Calculated properties

| Formula | Case | Functional | Remark | Relative energy of OH beside two trapped electrons with respect to the hydride (q = -1) [eV] |
|---|---|---|---|---|
| hydrogen interstitial defect in amorphous In-Sn-Zn oxide of metal composition In:Sn:Zn = 3:1:2 | avg. over sites | HISS | a learned potential made the glass; not checked against measurements; some of its traps are shallow in r2SCAN, and may ionise in a larger cell | -0.52 |
| interstitial H in amorphous In-Si-Zn oxide (In:Si:Zn = 3:1:2) | mean over sites | HISS | a learned potential made the glass; not checked against measurements; some of its traps are shallow in r2SCAN, and may ionise in a larger cell | -0.36 |
| hydrogen interstitial defect in amorphous In-Sn-Zn oxide of metal composition In:Sn:Zn = 1:1:1 | avg. over sites | hybrid DFT (HSE06) | a learned potential made the glass; not checked against measurements; some of its traps are shallow in r2SCAN, and may ionise in a larger cell | -0.55 |
| hydrogen interstitial defect in amorphous Al-Sn-Zn oxide of metal composition Al:Sn:Zn = 1:2:4 | avg. over sites | HSE06 (relaxed in HSE06) | a learned potential made the glass; not checked against measurements; some of its traps are shallow in r2SCAN, and may ionise in a larger cell | -0.77 |